SrPdPtGa5 (Imm2) by r2SCAN -> total DOS at the Fermi energy calculated with SOC 0.26 per eV per atom
AuF5 (C2/c) by r2SCAN+rVV10 -> total DOS at the Fermi energy calculated with SOC 0.59 per eV per atom
ordered BaSn0.5Ge0.5 (P2_1/m) by r2SCAN -> total DOS at the Fermi energy calculated with SOC 0.25 per eV per atom
K5WO6 (C2/m) by r2SCAN -> total DOS at the Fermi energy calculated with SOC 0.66 per eV per atom, cohesion energy calculated with SO coupling 4.28 eV atom⁻¹
Mg3Pt2In (Cmmm) by r2SCAN -> total DOS at the Fermi energy calculated with SOC 0.31 per eV per atom
Pt3Al5Si (C2/c) by r2SCAN -> total DOS at the Fermi energy calculated with SOC 0.36 per eV per atom, cohesion energy calculated with SO coupling 5.14 eV atom⁻¹
Ca2HfTaN4 (P2/m) by r2SCAN -> total DOS at the Fermi energy calculated with SOC 0.19 per eV per atom, cohesion energy calculated with SO coupling 6.24 eV atom⁻¹
BaSrPt8B2 (P6/mmm) by r2SCAN -> total DOS at the Fermi energy calculated with SOC 0.40 per eV per atom